{"compound": "InHgMgCuTe4", "space_group": "I-4, tetragonal", "method": "HSE06 hybrid DFT", "cell volume per atom [Å³/atom]": 32}
{"compound": "BeCd2BaO4", "space_group": "I-42m, tetragonal", "method": "HSE06 hybrid DFT", "theoretical band-gap energy [eV]": 2.5}
{"compound": "GaLuF6", "space_group": "R-3, rhombohedral", "method": "r2SCAN meta-GGA", "ΔH_f [eV per atom]": -3.6}
{"compound": "aluminium arsenide", "space_group": "P63, hexagonal", "method": "HSE06 hybrid DFT", "theoretical minimum direct energy gap [eV]": 2.61, "measured": "AlAs (zincblende, F-43m): smallest direct gap 3.14 eV (300 K, transmission)"}
{"compound": "Ag5Sr3S6", "space_group": "P31m, trigonal", "method": "r2SCAN meta-GGA", "ΔH_f [eV per atom]": -1.1}
{"compound": "ZrSc2Ge3(230) slab", "space_group": "Pnma, orthorhombic", "method": "r2SCAN meta-GGA", "surface energy per unit area [J m-2]": 1.1}
{"compound": "La3Al8C8", "space_group": "P-3m1", "method": "r2SCAN meta-GGA", "theoretical band-gap energy [eV]": 0.0}
{"compound": "Ga2MgTe4", "space_group": "I-4, tetragonal", "method": "r²SCAN with spin-orbit coupling", "r2SCAN+SOC band gap [eV]": 1.52}
{"compound": "GaNiSb", "space_group": "F-43m, cubic", "method": "r2SCAN meta-GGA", "cell volume per atom [Å³/atom]": 18}
{"compound": "Mo5VCa6O24", "space_group": "P-1, triclinic", "method": "r²SCAN+U", "cell volume per atom [Å³/atom]": 13}
{"compound": "Zn7Ni16Tm6", "space_group": "Fm-3m, cubic", "method": "r2SCAN meta-GGA", "ρ_calc [g/cm^3]": 9.74, "E_hull (compound itself excluded from the hull) [meV atom⁻¹]": 8, "DOS at the Fermi level [per eV per atom]": 0.47}
{"compound": "MnSn2", "space_group": "I4/mcm", "system": "(211) surface", "method": "r2SCAN meta-GGA", "surface energy per unit area [J m-2]": 0.8}
{"compound": "SrLaZnTaO6", "space_group": "P21", "system": "(100) surface", "method": "r2SCAN meta-GGA", "IP [eV]": 6.0}
{"compound": "TaTbNd2N4(20-1) slab", "space_group": "C2/c, monoclinic", "method": "r2SCAN meta-GGA", "remark": "on (20−1), with the saddle 0.29 eV below the gas", "r2SCAN NH3(g) dissociative chemisorption barrier [eV]": 0.00}
{"compound": "Hf2Sc3B4N3", "space_group": "P63/mmc, hexagonal", "method": "r2SCAN meta-GGA", "cell volume per atom [Å³/atom]": 11}
{"compound": "NdBN2", "space_group": "R-3c, rhombohedral", "method": "r2SCAN meta-GGA", "cell volume per atom [Å³/atom]": 12}